Calculated properties

We ran DFT-r2SCAN on Sr$_{4}$Bi$_{3}$SbO$_{12}$ [#2] and found that its atomic volume is 15.1 Å^3/atom. When Mo$_{2}$S [#129] is calculated with DFT-r2SCAN, the atomic volume is 16.8 Å^3/atom. When LaScTe$_{3}$ [#62] is calculated with DFT-r2SCAN, the atomic volume is 32.1 Å^3/atom. When SbBrF2 [P21] is calculated with r2SCAN+D4, the atomic volume is 23.5 Å^3/atom. When BaS$_{8}$ [#5] is calculated with DFT-r2SCAN, the atomic volume is 29.1 Å^3/atom. We ran rev-vdW-DF2 on Bi$_{2}$(CO$_{3}$)F$_{4}$ [#40] and found that its atomic volume is 13.2 Å^3/atom. We ran DFT-r2SCAN on NaCdSb [#62] and found that its atomic volume is 26.9 Å^3/atom. When Na$_{2}$ZnI$_{4}$ [#62] is calculated with r2SCAN+rVV10, the atomic volume is 36.2 Å^3/atom.